crystal & symmetry & system & theory & remark & electron affinity [eV] & expt. \\
\hline
LaPtSbO6 & P312 & (11-20) facet, 7.9 Å thick layer & r²SCAN+rVV10 & - & 5.04 & - \\
Mg2Cd2S3Se & Cm & (010) surface, 10.3 Å film & TASK & - & 2.53 & - \\
BaMgO2 & Pnma & (010) facet, 5.2 Å thick layer & HSE06 & - & 1.42 & - \\
Cd5Se3Te2 & R3m & (010) facet, 8.8 Å thick layer & SOGGA & - & 4.14 & - \\
CdHgTe2 & - & Zn at the Hg position (Zn_Hg) in a sheet, 1/8 substitution & PBEsol & - & 4.09 & - \\
W2SnS5Te & Cm & 2D sheet, 2-layer stack & rVV10 & doubtful & 5.70 & - \\
SnGe4Si & I-4m2 & (100) facet, hydrogen-terminated film, 6.1 Å thick & MS1 & - & 3.23 & - \\
W2SeTe3 & Pmc21 & sheet, 1 layer & LDA & doubtful & 3.61 & - \\
BaTiF6 & R-3m & (11-20) facet, 7.4 Å thick layer & vdW-DF3-opt2 & - & 4.49 & - \\
PbClBr & Pnma & (110) facet, 7.8 Å thick layer & BLYP & - & 3.23 & - \\
GeO2 & C2/m & (001) facet, 19.6 Å thick layer & r2SCAN & doubtful: the cell isn't fully relaxed & 5.47 & - \\
RbVCl6 & C2/m & (010) facet, 13.8 Å thick layer & PBEsol & - & 6.31 & - \\
CaBi2O4 & C2/m & (110) facet, 13.3 Å thick layer & LDA & - & 3.91 & - \\
MgSb2F8 & - & 2D sheet & N12 & - & 1.53 & - \\
CaMg2P2O8 & P-3 & (10-11) facet, 7.7 Å thick layer & AM05 & - & 1.58 & - \\
PbS & P21/m & (010) facet, 6.0 Å thick layer & PBEsol & - & 4.12 & PbS (Fm-3m): electron affinity 4.6 eV (300 K) \\